Compound & Symmetry & Case & Functional & Remark & Calculated band gap E$_{g}$ [eV] & expt. \\
\hline
ordered W$_{0.75}$Mo$_{0.25}$O$_{2}$ & Pmm2 & - & HSE06+D3(BJ) & - & 1.25 & - \\
calcium metavanadate (CaV$_{2}$O$_{6}$) & C2/m & - & PBEsol+U+D3(BJ)-ATM & - & 3.09 & - \\
KTlI2 & R3m & on the lattice of RbTlI2 & DFT (LDA) & - & 2.49 & - \\
YWN3 & R3c & -3% uniaxial strain along [11-20] & DFT-HSE06 & - & 2.24 & - \\
Cd5MgSSe5 & R3 & - & DFT-HSE06 & - & 1.97 & - \\
MgRbSbCl$_{6}$ & P312 & - & DFT-HSE06 & - & 4.33 & - \\
MoSiGe & P3$_{2}$12 & at a pressure of 6 GPa & HISS & - & 0.63 & - \\
Ti$_{2}$CN & P$\bar{3}$m1 & - & DFT-r2SCAN & - & 0.00 & - \\
TaSeS & P2/m & at the lattice parameters of PtSeS & DFT-HSE06 & - & 0.00 & unstrained TaSeS (phase not stated): band gap 0 eV (a metal, no gap) \\
ordered Ta$_{0.5}$Nb$_{0.5}$P$_{2}$ & P1 & - & GAM & doubtful: it relaxed to a cell whose proportions differ from the given one's by over 8% & 0.00 & - \\
Cs2GaCl5 & I4mm & on the lattice of Cs2InCl5 & DFT-HSE06 & - & 4.96 & - \\
Sr2N2Cl & C2/c & -2% biaxial strain in the (001) plane & r²SCAN-L & - & 0.00 & - \\